First-principles data

We ran r2SCAN on a random alloy of LuNb0.65Ta0.35O4 in C2/c and found that its formation energy is -3.46 eV/atom.
When Bi2RuO6 in C2/m is calculated with r2SCAN, the formation energy is -1.17 eV/atom.
We ran r2SCAN+rVV10 on Ca3Cu2Ge2P4 in P-3m1 and found that its formation energy is -0.73 eV/atom.
When a random mixed crystal of CaZn3.7Pt1.3 in P6/mmm is calculated with r2SCAN, the formation energy is -0.52 eV/atom.
We ran r2SCAN on Fe2InO4 in P2/c and found that its formation energy is -1.64 eV/atom.
We ran r2SCAN on a random mixed crystal of Al3.75Ni0.25C3 in R-3m and found that its formation energy is -0.12 eV/atom.
When Ag2InAlTe4 in I-4 is calculated with r2SCAN+rVV10, the formation energy is -0.36 eV/atom.
We ran r2SCAN on a random mixed crystal of Lu0.9Bi0.1VO4 in I41/a and found that its formation energy is -3.11 eV/atom.
We ran r2SCAN on a random mixed crystal of Y5Ge1.5In1.5 in P63/mcm and found that its formation energy is -0.72 eV/atom.
We ran r2SCAN on a random mixed crystal of Mg1.238Pd0.762Si in Fm-3m (remark: The cell didn't keep the structure that is given, since its atoms moved up to 1.2 Å from their sites, so its values are those of a distorted form) and found that its formation energy is -0.28 eV/atom.
When a random mixed crystal of Ni21Sn2P4.333B1.667 in Fm-3m is calculated with r2SCAN, the formation energy is -0.36 eV/atom.
We ran r2SCAN on a random mixed crystal of Si0.933Sn0.067 in Fd-3m and found that its formation energy is 0.04 eV/atom.
We ran r2SCAN on a random mixed crystal of Zr0.25Hf0.75Ge2 in Cmcm and found that its formation energy is -0.52 eV/atom.
We ran r2SCAN on In6WO12 in R-3 and found that its formation energy is -1.94 eV/atom.
We ran r2SCAN+rVV10 on a random mixed crystal of CdSn0.65Ge0.35As2 in I-42d and found that its formation energy is -0.16 eV/atom.
In the lab, ScS (NaCl type, Fm-3m) shows a formation enthalpy of -413 kJ/mol (298 K). When ScS in P63/mmc is calculated with r2SCAN, the formation energy is -2.12 eV/atom.